First-principles data

RPBE predicts that orthorhombic dimolybdenum boride(111) (Cmcm, no. 63) (slab: large) has an adsorption energy of C by RPBE of 1.19 eV, an adsorption energy of O by RPBE of -1.49 eV and an adsorption energy of C less that of O by RPBE of 2.688 eV.

r2SCAN+rVV10 gives cadmium tin phosphide chalcopyrite a volume of 25.2 Å³/atom.

r2SCAN+U, at the ground state's structure predicts that rhombohedral InO₆Y₃ (R-3, no. 148) has an estimated depth of Ce³⁺'s 5d level below the conduction band of -0.40 eV.

r2SCAN+U gives cubic Mg₂₄Ni₇O₃₂Pb (Pm-3m, no. 221) a density of 4.64 g/cm³ and an energy above competing phases of 60 meV/atom.

HSE06 gives SrRh2O4 (Pmmn) a calculated band gap of 3.18 eV.

HSE06 gives trigonal lithium zirconium nitride (P-3m1, no. 164) a net moment of 0.00 μB/atom.

r²SCAN predicts that orthorhombic strontium bismuth tantalate (Cmc2₁, no. 36) has an electronic permittivity by r2SCAN of 5.18. As measured, SrBi2Ta2O9 (Cmc21) has an electronic permittivity of 5.3.

r²SCAN predicts that a neutral vacancy on the N sublattice in cubic NSc₃Zn (Pm-3m, no. 221) (nitrogen chemical potential at its upper limit) has a defect formation energy of 4.99 eV.

r²SCAN predicts that tetragonal silicon disulfide(110) (I-42d, no. 122) has an ionization energy of 7.03 eV.

r2SCAN+rVV10 predicts that orthorhombic AuRbSe (Cmcm, no. 63) has a binding energy of a hydrogen-like donor of 136.0 meV, an orbital radius of a hydrogen-like donor of 7.9 Å and a static permittivity that screens a point charge of 7.1.

r²SCAN gives Hf12Sn3NbO32 (P1) (remark: the magnetic order is undecided) a largest atomic moment of 0.43 μB, a magnetisation of 0.02 T and a lead of parallel spins over the best other order of 0.0 meV per magnetic atom.

r²SCAN predicts that cubic Au₄BaSn₁₂(301) (Im-3, no. 204) has a work function of 4.13 eV.

r²SCAN predicts that LiDyPd6O8 (Pm-3) (remark: 4f moments left out) has a net moment of 0.00 μB/atom.

the study of doping limits (r2SCAN+rVV10, against HSE06's band edges) predicts that SmBiOS2 (P4/nmm) has a p-type doping limit above the valence-band top of 0.30 eV and a n-type doping limit below the conduction-band bottom of -0.35 eV.

r²SCAN gives Sr7Au3 (P63mc) a density of 5.19 g/cm³, an energy above competing phases of -1 meV/atom, a cohesive energy of 2.82 eV/atom and a states at Fermi level of 0.70 per eV per atom.

r²SCAN predicts that cubic Mg₂₆Se₂₇Si (Fm-3m, no. 225) has an energy of formation of -1.40 eV/atom.